Calculated properties

RPBE//r2SCAN+rVV10 predicts that the etch step *PH2 + *PH → *P + PH3(g) (PH3 forming from PH2 and a neighbouring PH; once the site has reacted with 3 HF) on bare GaP(110) (1.25 nm² cell) (remark: not checked against measurements; a better way to the gas may need less; the product's form varies between like surfaces) has a desorption energy E_des of the volatile product of 0.69 eV.
rev-vdW-DF2//r2SCAN+rVV10 predicts that the etch step *TiI + *I → TiI2(g) (the Ti is an adatom, and takes I from the terrace) on Ti(0001) with 3.4 I per nm² on its terrace (1.19 nm² cell) (remark: not checked against measurements; its electronic state is in doubt; r2SCAN+rVV10's magnetism here may be an artefact; the open-shell product is less sure; the product is barely a minimum) has a desorption energy of the volatile product of 5.58 eV.
r2SCAN+rVV10 predicts that the reaction O-H* + Sn(iPr)(NMe2)3 → O-Sn(iPr)(NMe2)2* + HNMe2 (first ligand exchange) on α-Al2O3(0001) hydroxylated to 15.3 bridging OH/nm² (1.37 nm² cell) (remark: not checked against measurements; includes a rearrangement after desorption) has an E_des of the gas-phase product of -0.54 eV.
rev-vdW-DF2//r2SCAN+rVV10 predicts that the etch step *PH2 + *PH → *P + PH3(g) (PH3 forming from PH2 and a neighbouring PH; once the site has reacted with 3 HF) on clean InP(110) (1.47 nm² cell) (remark: not checked against measurements; a better way to the gas may need less; the reference surface relaxed to a lower form) has a desorption energy of the volatile product of 0.88 eV.
rev-vdW-DF2//r2SCAN+rVV10 gives the etch step (*O)3SiF + HF(g) + H2O(g) → (*O)2SiF2 + *OH + H2O(g) (HF breaking the Si-O back bond, with H2O as the proton's relay; biaxially strained by -2%) on SiO2(101) surface in the α-cristobalite phase with a silanol number of 4.9 OH/nm² (single silanols) (1.57 nm² cell) (remark: not checked against measurements; a better way to the gas may need less) a desorption energy E_des of the volatile product of 0.66 eV.
RPBE//r2SCAN+rVV10 predicts that the etch step (*Ge)GeBr3 + Br(g) → *Ge• + GeBr4(g) (Br• breaking the last Ge-Ge back bond; once the site has reacted with 2 HBr) on Ge(100) 2×1 with both atoms of every dimer bearing one H (1.28 nm² cell) (remark: not checked against measurements; a structure isn't fully relaxed; its electronic state is in doubt) has a desorption energy of the volatile product of -0.35 eV.
rev-vdW-DF2//r2SCAN+rVV10 predicts that the etch step *TaOF + *F → TaOF2(g) (the Ta is an adatom, and takes F from the terrace) on Ta(110) with a terrace F density of 3.3 per nm² (1.23 nm² cell) (remark: not checked against measurements; the open-shell product is less sure) has a negative of the adsorption energy of the gaseous product in its most stable adsorbed form found of 4.37 eV.
r2SCAN+rVV10 gives the etch step *NH2 + *NH → *N + NH3(g) (NH3 forming from NH2 and a neighbouring NH; once the site has reacted with 3 HCl) on bare ZrN(100) (1.36 nm² cell) (remark: not checked against measurements; its electronic state is in doubt) a desorption energy of the volatile product of 1.38 eV.
HSE06-D3(BJ)//r2SCAN+rVV10 with a CCSD(T) cluster correction predicts that the etch step (*N)SiF3 + CHF3(g) → *N(CHF2) + SiF4(g) (CHF3 breaking the last Si-N back bond; once the site has reacted with 2 HF) on β-Si3N4(0001) (NH2: 6.0 nm⁻², NH: 6.0 nm⁻²) (1.50 nm² cell) (remark: not checked against measurements; a better way to the gas may need less) has a desorption energy E_des of the volatile product of 0.37 eV.
rev-vdW-DF2//r2SCAN+rVV10 predicts that the ligand transfer F* + CCl4 → Cl* + CFCl3, which hands Cl to a top Al atom (originally bonded to 4 F and 2 O) on amorphous form of AlOF (1.39 nm² cell) (remark: not checked against measurements; includes a rearrangement after desorption; one site of one small amorphous model; the starting site has a lower form) has a desorption energy of the volatile product of -0.57 eV.
r2SCAN+rVV10 predicts that the reaction N-H* + Ta(NMe2)5 → N-Ta(NMe2)4* + HNMe2 (first ligand exchange) on TiN(111) capped by a complete NH layer occupying the next N layer's sites (0.93 nm² cell) (remark: not checked against measurements; includes a rearrangement after desorption) has a desorption energy of the gas-phase product of -0.86 eV.
RPBE//r2SCAN+rVV10 gives the reaction O-H* + O-SiH(NMe2)2* → (O)2SiH(NMe2)* + HNMe2 (later ligand exchange; following O-H* + SiH(NMe2)3 → O-SiH(NMe2)2* + HNMe2; the grafted Si is bonded to one O of the surface) on hydroxylated m-HfO2(-111) slab carrying 2.3 terminal OH and 2.3 bridging OH groups per square nanometre (1.31 nm² cell) (remark: not checked against measurements; includes a rearrangement after desorption; other bonds change too; the by-product is still bonded) an E_des of the gas-phase product of -0.94 eV.
r2SCAN+rVV10 gives the reaction Si-H* + InMe2(dmp) → Si-InMe(dmp)* + CH4 (ligand exchange on a hydrogen-ended surface; dmp = 3-dimethylaminopropyl) on 2×1-reconstructed Si(100) surface with each dimer atom capped by a single hydrogen atom (1.18 nm² cell) (remark: not checked against measurements; includes a rearrangement after desorption) an E_des of the gas-phase product of -0.08 eV.
r2SCAN+rVV10 predicts that the ligand transfer F* + CCl4 → Cl* + CFCl3, which hands Cl to the added Al atom (originally bonded to 5 F) on AlF3/α-AlF3(01-12) with one AlF3 unit added (1.92 nm² cell) (remark: not checked against measurements; includes a rearrangement after desorption) has a desorption energy of the volatile product of -0.59 eV.
r2SCAN+rVV10 gives the reaction O-H* + Ti(NMe2)4 → O-Ti(NMe2)3* + HNMe2 (first ligand exchange) on 4H-SiC(0001), with one OH on each top Si atom (0.98 nm² cell) (remark: not checked against measurements; includes a rearrangement after desorption; on the hexagonally stacked one of this polytype's two terraces) a desorption energy of the gas-phase product of -0.22 eV.